DFT results

[HSE06 on r2SCAN+rVV10 geometries] NaCl-type Al0.75Sc0.25N with silicon substituting for 8.33% of the cations and carbon for 8.33% of the anions, fully relaxed Al32Sc12Si4C4N44 supercell, one special quasi-random structure (remark: this method missed its lab check): theoretical Eg (counting any defect levels) = 2.7 eV
[ωB97M-V with measured sublimation enthalpies and rev-vdW-DF2's formation energy of the solid] reaction 9 Cu(hfac)(vtms)(g) + 67 [Al(CH3)2Cl]2(g) + 117/2 H2(g) → Cu9Al4(s) + 63 AlH(CH3)2(g) + 67 Al(CH3)Cl2(g) + 9 vtms(g) + 18 C2H2(g) + 18 CO(g) + 66 CH3(g) + 54 HF(g), hfac: hexafluoroacetylacetonate, vtms: vinyltrimethylsilane, SiC5H12 (remark: this method missed its lab check): ΔH_298K for the reaction = 267.73 eV